Q: What does PET-OMat-S (machine-learned potential) give for Pd2PtTl in P4/mmm?
A: The minimum optical phonon frequency ω_min at the Γ point (imaginary modes negative) is 86.54 cm⁻¹.

Task: estimate the LDA result for elemental chlorine in Cmce (at 6 GPa).
Answer: minimum optical phonon frequency ω_min at the Γ point (imaginary modes negative) 54.95 cm⁻¹

Q: What does r2SCAN give for CrIrPd6 in P4/mmm (remark: doubtful)?
A: The minimum optical phonon frequency ω_min at the Γ point (imaginary modes negative) is 79.33 cm⁻¹.

Q: What does rVV10 give for C3H6N8O6 in P-1?
A: The minimum optical phonon frequency ω_min at the Γ point (imaginary modes negative) is 39.97 cm⁻¹.